At the DD-PBE0 on HSE06 geometries level, H at an interstitial site neighboring an As substitutional on Ge in rutile germanium dioxide (charge +1, spin 1/2, about C1 symmetry, nucleus: Ge with 6 O at 1.85 to 1.91 Å, 3.41 Å from the atom with the most spin) (remark: this charge is never the stable one) shows a ⁷³Ge NQCC (eQV_zz/h) of 17.2 MHz and a Voronoi spin population of the atom of 0.006 electrons.